First-principles data

PET-MAD-S 1.6 (machine-learned potential) gives orthorhombic LaInO3 in Pnma (+1% biaxial strain in the (001) plane) a total energy per atom referenced to zero strain of 1.878 meV/atom and a mean in-plane stress σ<sub>∥</sub> (positive = tensile) of 2.122 GPa.
PBE+D3(BJ) predicts that berndtite (SnS<sub>2</sub>) in P-3m1, trigonal (-0.8% (0001) biaxial strain) has a volume of 22 A^3/atom.
SevenNet-0 (machine-learned potential) gives NaTlZn<sub>2</sub>F<sub>6</sub> in Pmm2, orthorhombic (remark: without LO-TO splitting) a highest phonon wavenumber at q = 0 (without LO–TO splitting) of 437 1/cm.
HSE06@PBE gives α-quartz SiO2 in P3221 (+1% biaxial strain in the (0001) plane) a calculated VBM–CBM gap of 7.7 eV. Experiment gives unstrained SiO2 (quartz, P3121) a band gap of 9.0 eV (approximate).